DFT results

Calculations on the aqueous cleavage of the Si-H bond of Si(CH3)3-H (a cluster model of hydrogen-rich SiC or SiCO) by HF (3 further explicit waters, etchant at 1 mol/L, direct path with no adduct) with ωB97M-V/SMD//B3LYP-D4 (remark: this method missed its lab check) yield a relative electronic energy of the pre-reactive complex (separated reactants set to zero) of -17.1 kJ/mol, a TS ΔE_el vs. isolated reactants (Si-F forming, Si-H breaking, 4 H transfers) of 76.2 kJ/mol and a ΔE_elec of the product complex vs. separated reactants of -95.2 kJ/mol.
With ωB97M-V/SMD//B3LYP-D4, we obtain for the aqueous-phase hydrolysis of the Si-O linkage by water in the SiF3-OSiH3 cluster representing SiO2 (4 further explicit waters, in pure water, associative path) (remark: this method missed its lab check) a relative electronic energy of the pre-reactive complex (separated reactants set to zero) of -28.1 kJ/mol, an electronic energy of the first transition state (Si-O bond formation) relative to the separated reactants of -26.2 kJ/mol, an electronic energy of the first intermediate (adduct) relative to the separated reactants of -53.1 kJ/mol, an electronic energy of the second saddle point (H transfer) relative to the separated-reactant asymptote of -49.3 kJ/mol, a ΔE_el(separated reactants → adduct IM2) of -63.4 kJ/mol and a ΔE‡_elec (separated reactants → TS3, Si–O bond rupture with H transfer) of -20.6 kJ/mol.
Calculations on silicon–hydrogen bond cleavage in SiH2(OH)-H by HF under aqueous conditions (3 further explicit waters, etchant at 1 mol/L, associative path) with ωB97M-V/SMD//B3LYP-D4 (remark: this method missed its lab check) yield a relative electronic energy of the pre-reactive complex (separated reactants set to zero) of -22.4 kJ/mol, a ΔE_elec of TS1 (Si–F formation, 2 H transfers) vs. separated reactants of 3.5 kJ/mol, a relative electronic energy of the adduct intermediate (separated reactants set to zero) of 1.3 kJ/mol, a TS2 electronic energy referenced to the free reactants (Si-H bond-breaking and H-transfer step) of 22.4 kJ/mol and a ΔE_elec of the product complex vs. separated reactants of -103.7 kJ/mol.
Calculations on the aqueous cleavage of the Si-Si bond of Si(SiH3)F2-SiH3 (a cluster model of silicon) by F⁻ (no further explicit waters, etchant at 1 mol/L, associative path) with ωB97M-V/SMD//B3LYP-D4 (remark: this method missed its lab check; with so few waters the separated reactants lie too high, so the etchant seems too reactive) yield a relative electronic energy of the pre-reactive complex (separated reactants set to zero) of -3.5 kJ/mol, a relative electronic energy of the adduct intermediate (separated reactants set to zero) of -123.4 kJ/mol and a ΔE_elec of the product complex vs. separated reactants of -52.9 kJ/mol.